Crystal & Symmetry & Case & Functional & Density of states within about 0.2 eV of the Fermi level [states/eV per atom] \\
\hline
PtPdNi$_{2}$Ge$_{4}$ & No. 6 & strained +1.5% in shear between [100] and [010] & revTPSS & 0.347 \\